Simulation summary

Pt2Ta (Immm) | PBEsol (remark: without LO-TO splitting) | highest Γ-point phonon frequency: 173 1/cm